Formula	Symmetry	Functional	Spectral weight on magnetic ions normalised to the total at the poorer edge of the DMFT energy gap, assigned 0 if there is no gap or a broad band sets it [%]
VCaTeO6	No. 163	r²SCAN+DMFT at 600 K	80